Simulation summary

orthorhombic YSc2Te (space group Cmcm, #63) by r²SCAN+rVV10 (remark: metallic, and in good metals electrons carry most of the heat) -> B/G 1.61, longitudinal sound velocity 4.98 km/s, S-wave velocity VS 2.90 km/s, Debye-averaged speed of sound 3.22 km/s, ΘD 326 K, minimum lattice thermal conductivity 0.70 W/(m·K)
monoclinic NiPt5 (space group C2/m, #12) by r2SCAN meta-GGA (remark: metallic, and in good metals electrons carry most of the heat) -> B/G 3.20, longitudinal sound velocity 4.25 km/s, S-wave velocity VS 2.00 km/s, Debye-averaged speed of sound 2.25 km/s, ΘD 273 K, minimum lattice thermal conductivity 0.76 W/(m·K)